Calculations on the initial uptake of bis(2,4-dimethylpentadienyl)ruthenium with no inhibitor on bare Ru(0001) vs. a-TiO2 (4.1 OH/nm²) (P_prec = 10 Pa) with transition-state theory on rev-vdW-DF2//r²SCAN+rVV10 (no better than guessing on published processes) (remark: this method missed its lab check on sticking probabilities; first steps on ideal surfaces, not a film's selectivity; one patch of a glass that a learned potential made; the limits are for a further step that takes 1 s or no time; this approach missed its lab check on selectivity; uptake on Ru(0001) may be too high) yield a lower limit of log10 of the uptake rate on Ru(0001) over that on TiO2 (150 °C) of 2.1 and a upper limit of log10 of the uptake rate on Ru(0001) over that on TiO2 (150 °C) of 5.2.